Computed values

Q: What does rev-vdW-DF2 give for the H-transfer step from adsorbed CH2CO to the Ru(10-11) surface, CH2CO* → CHCO* + H*?
A: The C-H distance in the transition state (breaking bond) is 1.58 Å, the magnitude of the transition state's imaginary frequency (rigid slab) is 919 cm-1, the net Bader charge on the adsorbate in the transition state is -0.91 e and the zero-point correction to the forward barrier is -0.17 eV.